DFT results

## HfFeCu4 [F-43m]
HISS results
total magnetic moment per atom: 0.23 Bohr magnetons per atom

## Li2BaSnSTeSe2 [Cm]
LDA results
volume: 26.2 Å³/atom

## Li7Cu [Fmmm]
LDA results
volume: 15.6 Å³/atom

## TiRuAs [P-62m]
PBEsol results
heat of formation: -0.74 eV per atom